Calculated properties

CaGeTe2 [P4/mmm] | r²SCAN+rVV10 | computed smallest direct band-gap energy Eg,dir 0.74 eV
CaSi2O5 [Pbam] | an independent-particle absorption spectrum (r²SCAN, shifted to HSE06's gap) | computed offset of the absorption edge above Eg 0.22 eV | birefringence (λ = 589 nm) 0.032 | refractive index at a wavelength of 589 nm 1.77
ordered Mg0.125Cd0.875O [P3m1] | HSE06 | 300 K lattice thermal conductivity (LTC) along a from the Peierls–Boltzmann equation using HSE06 9.34 W/mK | κ_lat along the b axis at 300 K from the phonon Boltzmann equation in HSE06 9.34 W/mK | lattice part of the thermal conductivity parallel to c at 300 K (Boltzmann transport theory, HSE06 hybrid DFT) 11.71 W/mK | phonon mean free path at 50% cumulative lattice thermal conductivity at 300 K (BTE, HSE06) 74.4 nm | average isotopically pure lattice thermal conductivity at 300 K (BTE, HSE06) 10.53 W/mK | HSE06-BTE ratio of four-phonon to total scattering for heat-conducting modes at T = 300 K 12.0 %
Dy6IrSe5 (dysprosium iridium selenide) [C2/m] | r²SCAN | theoretical density 8.82 g/cc | energy above the convex hull of competing phases -55 meV atom⁻¹ | D(EF) 0.55 per eV per atom
Mn7Pt9 intermetallic [I4/mmm], (111)-oriented surface | r²SCAN | E_surf 1.8 J m⁻²
NaInTe2 (sodium indium telluride) [I4/mcm] | an independent-particle absorption spectrum (r²SCAN+rVV10, shifted to HSE06's gap) | IPA birefringence Δn(0) in the static limit 0.316 | polarization-dependent absorption edge shift 0.19 eV | n(0) (IPA) 2.86 | high-frequency dielectric constant ε∞ in the independent-particle approximation 8.20 | theoretical maximum solar cell efficiency for a film 50 nm thick 5.6 % | computed offset of the absorption edge above Eg 1.00 eV
Lu2UO6 (lutetium uranium oxide) [Immm] | HSE06 | formation energy per atom -3.5 eV atom⁻¹
CaNi2Al intermetallic [Fm-3m] | r²SCAN | formation energy per atom -0.1 eV atom⁻¹
Li3BiS3 (lithium bismuth sulfide) [P-31m] | r²SCAN, of the electrons alone, at long wavelengths | birefringence 0.117 | optical refractive index 2.497
AgMg2InSe4 (silver magnesium indium selenide) [Cm] | r²SCAN+rVV10 | theoretical density 4.56 g/cc | energy above the convex hull of competing phases 36 meV atom⁻¹ | cohesive energy of the solid 3.48 eV atom⁻¹
L21 Zn2AuAg(111) slab | r²SCAN | E_surf 1.0 J m⁻²
Zr4CuAl intermetallic [P-6m2] | r²SCAN | color coordinate difference a* − b* -2.1
M'-type TaTmO4 | r²SCAN+rVV10 (remark: 4f moments left out) | net magnetization 0.0 μB per atom
CaCu4Al8 intermetallic [I4/mmm] | r²SCAN | V/N 15 Å^3/atom
MgSiN2 [Pna2_1], temperature: 300 | Boltzmann equation in PET-MAD, on a structure that the potential relaxed and DFT didn't | coherence (tunnelling) conductivity normalised to total κL at 300 K (BTE, MLIP force constants) 0.69 % | 4ph share of the total scattering rate of heat-carrying phonons at 300 K (phonon BTE with an ML potential) 1.9 % | Λ at κ_cum/κL = 0.5 (MLP-based phonon BTE, 300 K) 179.9 nm | a-axis lattice thermal conductivity at 300 K (BTE, machine-learned potential) 46.38 W/mK | lattice thermal conductivity along the b axis at 300 K from the Boltzmann transport equation with a machine-learning potential 49.79 W/mK | κL,c(300 K) from MLIP + phonon BTE 49.48 W/mK
Cd3TeSe2 [Fdd2] | r²SCAN+rVV10 | a-axis lattice thermal conductivity at 300 K (r2SCAN, phonon BTE) 2.54 W/mK | component of the lattice thermal conductivity tensor along b at 300 K (DFT-r2SCAN, BTE) 2.63 W/mK | c-axis lattice thermal conductivity at 300 K from the Boltzmann transport equation with r2SCAN 2.89 W/mK | phonon mean free path at 50% cumulative lattice thermal conductivity at 300 K (BTE, r2SCAN) 102.0 nm | isotopically pure average lattice thermal conductivity at 300 K (r2SCAN, BTE) 2.70 W/mK | proportion of heat-carrying phonon scattering due to four-phonon interactions in an r2SCAN BTE calculation at 300 K 27.1 %